Calculated properties

Within r2SCAN, Cd1 Hg6 Se4 Te8 Zn5 (Fmm2) is found to have an energy relative to the composition-weighted average of Hg$_3$Zn$_3$Se$_2$Te$_4$ and Hg$_3$Cd$_3$Se$_2$Te$_4$ in their Pmm2 forms of 2.998 meV atom⁻¹.